First-principles data

Compound; Space group; Method; Remark; Directionally averaged hole effective mass (harmonic mean) [m_0]
KGeO6I; No. 149; WC; doubtful; 6.258
Mg3Zn3SiO8; No. 12; HSE; doubtful; 0.851